First-principles data

Sc8WN10 in C2/m / r2SCAN / formation energy -1.86 eV/atom
Cu₂B₂O₅ in P1̄ / r2SCAN+U+rVV10 / volume 9.8 Å³/atom
MgZr₄N₅ in I4/m, V_N⁰ center / r2SCAN / change of the net moment by a vacancy 0.00 μB
BaCH₄ in Pnma / r2SCAN / volume 12.3 Å³/atom
ScS₂ in P1̄ / the study of doping limits (r2SCAN, against HSE06's band edges) / p-type doping limit above the valence-band top 0.02 eV / n-type doping limit below the conduction-band bottom 0.98 eV
Ta₉W₁₂SnBi in P4/nmm / r2SCAN / net magnetic moment 0.00 μB/atom
B₈SbAs₅P₂ in Pm / HSE06 / calculated band gap 1.65 eV
Y₂Co₂BeSi in C2/m / r2SCAN / largest atomic moment 1.47 μB / magnetisation 0.00 T / size of the spin polarisation at Fermi level 0.00 % / lead of parallel spins over the best other order -29 meV per magnetic atom
KPb₁₂MoS₁₄ in R3̄, (022̄1) surface / r2SCAN+rVV10 / surface energy 0.47 J/m2
HfZn in Pm3̄m / r2SCAN / formation energy -0.23 eV/atom
PbCu₁₆Be₇Ge₇SiTe₃₂ in P1 / HSEsol / net magnetic moment 0.00 μB/atom
cubic CaTa₂O₆, (201) surface / r2SCAN / surface energy 1.39 J/m2
Rb3K(TeO3)2 in P-3 / r2SCAN+rVV10 / volume 21.2 Å³/atom
Sc₃WRe₅ in R3̄m, (011̄8) surface / r2SCAN / surface energy 2.88 J/m2
ordered Mg₀.₇₅Zn₀.₂₅Se in I4̄2m / r2SCAN+rVV10, without spin-orbit coupling, averaged at 300 K, over all directions / mean hole mass 1.12 mₑ
SrLaInS₄ in P2₁ / r2SCAN+rVV10 / shear modulus 23 GPa / Young's modulus 58 GPa